| Crystal | Case | Method | Remark | Result |
|---|---|---|---|---|
| P21/m AuAl(010) with a flat, clean surface | 160 Å² surface cell, cell with β = 92° | r2SCAN + Boltzmann transport | this method missed its lab check on pure metals | diffuseness 1 - p of electron scattering (share of drift momentum lost, 0 if specular) 0.233; added resistivity times thickness per surface of a thick film (averaged over current directions) 4.77 μΩ cm nm; added resistivity times thickness per surface of a thick film (current along [100]) 6.91 μΩ cm nm; added resistivity times thickness per surface of a thick film (current perpendicular to [100]) 2.61 μΩ cm nm; diffuseness 1 - p of electron scattering (share of drift momentum lost, 0 if specular) (before relaxation) 0.227; added resistivity times thickness per surface of a thick film (if it were fully diffuse) 20.48 μΩ cm nm |
| slab of RhAl(110) (CsCl prototype) topped by a thin Ta layer that was melted and then quenched | layer loading 26 atoms per square nanometre, mean of 2 model structures, 100 Å² cell in plane | PBEsol + Boltzmann transport | the same calculation in r2SCAN missed its lab check on pure metals; a learned potential made the layer; so thin a layer can crystallize, which makes the result depend on the cell; the samples are probably one ordered structure; a wider cell would probably scatter more | diffuseness 1 - p of electron scattering (share of drift momentum lost, 0 if specular) 0.482; added resistivity times thickness per surface of a thick film (averaged over current directions) 13.35 μΩ cm nm; added resistivity times thickness per surface of a thick film (current along [001]) 15.69 μΩ cm nm; added resistivity times thickness per surface of a thick film (current along [1-10]) 10.96 μΩ cm nm |
| clean, flat fcc Al(111) surface | surface unit cell of area 111 Å² | PBEsol + Boltzmann transport | the same calculation in r2SCAN missed its lab check | diffuseness 1 - p of electron scattering (share of drift momentum lost, 0 if specular) 0.490; added resistivity times thickness per surface of a thick film 4.37 μΩ cm nm; diffuseness 1 - p of electron scattering (share of drift momentum lost, 0 if specular) (before relaxation) 0.487; added resistivity times thickness per surface of a thick film (if it were fully diffuse) 8.93 μΩ cm nm |
| Mo/Si-terminated A15 Mo3Si(100) with a flat, clean surface | primitive in-plane cell | LAK + Boltzmann transport | the same calculation in r2SCAN missed its lab check on pure metals | diffuseness 1 - p of electron scattering (share of drift momentum lost, 0 if specular) 0.104; added resistivity times thickness per surface of a thick film (averaged over current directions) 2.10 μΩ cm nm; added resistivity times thickness per surface of a thick film (current along the less resistive of two perpendicular surface axes) 2.05 μΩ cm nm; added resistivity times thickness per surface of a thick film (current along the more resistive of two perpendicular surface axes) 2.14 μΩ cm nm; diffuseness 1 - p of electron scattering (share of drift momentum lost, 0 if specular) (before relaxation) 0.120; added resistivity times thickness per surface of a thick film (if it were fully diffuse) 20.15 μΩ cm nm |